Computed values

crystal & space group & functional & calculated E$_{gap}$ [eV] \\
\hline
WTaN$_2$ (tungsten tantalum nitride) & P3m1 & HISS+SOC & 0.00 \\